Computed values

We ran r2SCAN meta-GGA on a Zn_Al center in Al₂Se₃ (space group I4₁md) (1 in 16) and found that its ΔE_sub is 1.88 eV.

We ran AM05 on Ta₂NbRu₃GeSi₂ (space group Amm2) (remark: doubtful: it includes the strain energy of another functional's geometry) and found that its formation enthalpy is -0.58 eV per atom.

When AlInGa4SeS5 (space group Cm) is calculated with DFT-LDA, the orientationally averaged effective hole mass (harmonic average) is 0.439 m_0.

We ran DFT-LDA on a Sb_Fe center in FeAl₆ (space group Cmcm) (1 in 4) (remark: doubtful: it includes the strain energy of another functional's geometry) and found that its ΔE_sub is 4.24 eV.

When AgCu2GaS4 (space group Fmm2) is calculated with DFT-LDA, the electronic DOS in a window of about ±0.4 eV centered on the Fermi energy is 0.582 states/eV per atom.

We ran PET-OMat-S (machine-learned potential) on Mo₂CoNiSi₂ (space group R3m) (remark: without LO-TO splitting) and found that its highest-frequency Γ mode without LO–TO splitting is 325 cm⁻¹.

When a (0 0 1)-oriented surface of Al₁₂Si (space group Im-3) (11.4 Å film) is calculated with HISS (remark: doubtful: it includes the strain energy of another functional's geometry), the specific surface energy is 0.95 J m⁻².

We ran r2SCAN meta-GGA on a (1 0 0)-oriented surface of PuPd₂Si₂ (space group I4/mmm) (4.0 Å film) (remark: not the ground state) and found that its electronic DOS in a window of about ±0.2 eV centered on the Fermi energy is 0.911 states/eV per atom, its near-E_F spin polarization is 15.66 % and its largest local spin magnetic moment μ_spin is 5.283 μ_B.

When Y₅RuAg₄ (space group P4/mmm) is calculated with HSE06 hybrid DFT, the electronic DOS in a window of about ±0.2 eV centered on the Fermi energy is 0.498 states/eV per atom.

When a (0001)-oriented surface of TaNi₃ (space group R-3m) (12.8 Å film) is calculated with HSE06 hybrid DFT (remark: doubtful: it includes the strain energy of another functional's geometry), the specific surface energy is 2.36 J m⁻².

We ran DFT-LDA on a Bi_Se center in a sheet of Si₂Se (1 in 16) (remark: doubtful) and found that its total spin magnetic moment of the cell is 0.444 μ_B and its largest local spin magnetic moment μ_spin is 0.221 μ_B.

We ran HISS on a (0 1 0)-oriented surface of Y₄ZnGa₃ (space group Imm2) (10.7 Å film) and found that its calculated energy gap is 0.00 eV.

When Li₃BaTa₄O₁₂ (space group Im-3) is calculated with r2SCAN+rVV10 (remark: doubtful: the average over energy may be far from the value at the Fermi level itself, and can even change the other way), the electronic DOS in a window of about ±0.4 eV centered on the Fermi energy is 0.139 states/eV per atom.

We ran HSE12 on a (0001)-oriented surface of Ru₄Rh₃ (space group P6₃/m) (4.3 Å film) and found that its workfunction is 5.18 eV.

When a (11-20) thin film of Au₂InSn (about 8 Å thick (on the ordered crystal's own axes)) is calculated with r2SCAN meta-GGA, the workfunction is 4.33 eV.

We ran r2SCAN meta-GGA on a (1 1 0)-oriented surface of AgSn₄Sb₅ (space group I4/mmm) (12.0 Å film) (remark: doubtful) and found that its electronic DOS in a window of about ±0.2 eV centered on the Fermi energy is 0.425 states/eV per atom.

When an As_P center in SrRuP₂O₈ (space group C2/m) (1 in 6) is calculated with r2SCAN+D3(BJ)-ATM, the total spin magnetic moment of the cell is 6 μ_B and the largest local spin magnetic moment μ_spin is 1.254 μ_B.

We ran r2SCAN-L on Cu₇Sn (space group Fm-3m) (remark: doubtful) and found that its electronic DOS in a window of about ±0.4 eV centered on the Fermi energy is 0.300 states/eV per atom.

When the (010) surface of Ti5Nb (space group Amm2) (8.2 Å film) is calculated with HSE06 hybrid DFT, the calculated energy gap is 0.00 eV.

We ran r2SCAN meta-GGA on rhombohedral LaFeO₃ and found that its net magnetic moment μ is 0.98 μ_B/atom. In experiments on LaFeO3 (orthorhombic perovskite, Pnma), the saturation moment per atom is 0.0088 μB (single crystal, in a saturating field, weak ferromagnetic moment of canted antiferromagnet).

When a (11-20)-oriented surface of V (space group Im-3m) (10.7 Å film) is calculated with DFT-LDA, the electronic DOS in a window of about ±0.2 eV centered on the Fermi energy is 1.664 states/eV per atom.

We ran GW (G0W0 from r2SCAN) on AsS₂ (space group P2₁) and found that its calculated largest eigenvalue gap in the neighborhood of the Fermi level is 2.304 eV and its calculated E_LUMO − E_HOMO is 2.304 eV.

When a (0 1 0)-oriented surface of MnFe₂Co₈Ni (space group Cmm2) (15.7 Å film) is calculated with HSE06 hybrid DFT (remark: doubtful), the workfunction is 4.14 eV.

We ran optB86b-vdW on YbOs₂ (space group P6₃/mmc) and found that its electronic DOS in a window of about ±0.4 eV centered on the Fermi energy is 0.982 states/eV per atom.

We ran HISS on a (0 0 1)-oriented surface of LaVO₄ (space group I4₁/a) (11.9 Å film) and found that its calculated minimum direct energy gap is 5.350 eV.

We ran r2SCAN meta-GGA on Hf substituting for Zr (13-fold site) in Zr6CoIn2 (space group P-62m) (1 in 18) and found that its a-axis lattice constant is 8.092 angstrom, its c-axis length is 3.407 angstrom, its average of the 13 shortest interatomic distances from the doping site is 3.215 angstrom and its ΔV/V (per-atom volumes) is -0.229 %.

We ran DFT (PBEsol) on Rh substituting for Co (8-fold site) in Co3Ga2Ge2 (space group Immm) (6.67% Rh) and found that its a-axis lattice constant is 3.904 angstrom, its cell parameter along the b axis is 4.042 angstrom, its c-axis length is 11.55 angstrom, its average of the 8 shortest interatomic distances from the doping site is 2.485 angstrom and its ΔV/V (per-atom volumes) is 1.586 %.

When Co substituting for Rh (4-fold site) in Yb4Rh7Ge6 (space group Im-3m) (1 in 14) is calculated with DFT (PBEsol), the electronic DOS in a window of about ±0.4 eV centered on the Fermi energy is 3.196 states/eV per atom, the near-E_F spin polarization is -22.84 %, the total spin magnetic moment of the cell is 1.979 μ_B and the largest local spin magnetic moment μ_spin is 0.227 μ_B.

When Rb₂PdCl₃I (space group Amm2) is calculated with r2SCAN+rVV10 (remark: doubtful), the orientationally averaged effective hole mass (harmonic average) is 1.804 m_0.

When MgAg₃ (space group C2/m) is calculated with vdW-DF-C09, the electronic DOS in a window of about ±0.4 eV centered on the Fermi energy is 0.259 states/eV per atom.

When Mg2Sc6C (space group Fm-3m) is calculated with r2SCAN meta-GGA, the a-axis lattice constant is 9.240 angstrom.

We ran PBEsol+U on Ru substituting for Mn in a sheet of Mn2NiO8 (1 in 6) (remark: doubtful) and found that its workfunction is 6.72 eV.